{"formula": "Ti₂O₃Cl₂", "sg": "I2₁3, no. 199", "xc": "DFT-r2SCAN", "formation enthalpy [eV/atom]": -2.72}
{"formula": "PaUPt₂", "sg": "F4̄3m, no. 216", "xc": "DFT-r2SCAN", "mass per unit volume [g/cc]": 18.75, "E_hull (compound itself excluded from the hull) [meV/atom]": 37, "crystal binding energy relative to isolated atoms [eV/atom]": 6.67, "DOS at the Fermi level [per eV per atom]": 0.67}